DFT results

Crystal, Space group, Method, Remark, Result, measured
monoclinic V2CuCaO7, #13, r2SCAN+U, the magnetic order is undecided, "site magnetic moment (max.) 0.71 Bohr magnetons; saturation magnetisation μ_0M_s 0.00 T; lowest energy among non-FM spin configurations, referenced to FM -1 meV per magnetic atom", -
sphalerite (zinc sulfide), -, HSE06, -, calculated E_gap 3.38 eV, "band gap 3.7 eV (sphalerite, 0 K)"
monoclinic InCdNa3, #11, r2SCAN, -, "line resistivity at 8 nm linewidth and 300 K (square cross-section, r2SCAN with any spin-orbit coupling correction) 31.4 μΩ·cm; electron Drude lifetime τD at T = 300 K from r2SCAN, with spin–orbit correction if any 11.5 fs; phonon contribution to the resistivity at 77 K from Ziman's formula with the r2SCAN functional and any spin-orbit coupling (SOC) correction 6.02 μΩ·cm; unscreened free-carrier plasma energy (r2SCAN meta-GGA, any SOC correction included) 3.98 eV; (1/ρ)(dρ/dT) of the phonon-limited resistivity at 300 K in r2SCAN with any SOC correction 0.341 % per K; maximum-to-minimum directional resistivity ratio from r2SCAN with any spin-orbit coupling correction 2.87", -
orthorhombic GaFeMn2, #44, r2SCAN, -, D_calc 7.51 g/cm3; energy relative to competing phases 36 meV per atom; atomisation energy per atom 3.61 eV per atom; Fermi-level density of states 0.45 per eV per atom, -
trigonal Sc2MgS3, #164, PBEsol with the coupling to phonons, -, electronic heat capacity coefficient γel 8.76 mJ/(mol K²), -
Sr4SeS3, C2/m, Boltzmann equation in r2SCAN+rVV10, -, "fraction of the phonon thermal conductivity carried by interband tunneling at 300 K (r2SCAN BTE) 1.99 %; anisotropy factor κ_lat(max)/κ_lat(min) at T = 300 K from the BTE with the r2SCAN meta-GGA 1.20; lowest principal lattice thermal conductivity at 300 K from the phonon Boltzmann equation with r2SCAN force constants 6.73 W m-1 K-1; r2SCAN Boltzmann-equation mean phonon linewidth relative to frequency at 300 K 1.01 %; r2SCAN BTE lattice thermal conductivity at 300 K, averaged over x, y and z 7.46 W m-1 K-1", -
orthorhombic In2MgSc5, #38, r2SCAN, -, K0 64 GPa, -
rhombohedral ScAsO3, #160, r2SCAN, -, K0 93 GPa, -
AgZn2AlSe4, I-42m, HSE06, -, calculated Eg (direct) 2.16 eV; calculated band gap including spin-orbit coupling 2.08 eV; D_calc 5.04 g/cm3; energy relative to competing phases 9 meV per atom, -
triclinic Ti8Gd7O26, #1, r2SCAN+U, -, D_calc 5.90 g/cm3; energy relative to competing phases 74 meV per atom, -
orthorhombic Cd11Na3, #71, r2SCAN+rVV10, -, spectral bandwidth of optical hyperbolicity 0.00 eV; C* value in CIELAB colour space 2; L* value 90; a* 0.00; CIE 1976 colour parameter b* 2; lowest of the three principal plasma energies 4.67 eV, -
orthorhombic Rb2As3, #69, HSE06, -, calculated E_gap 0.94 eV, -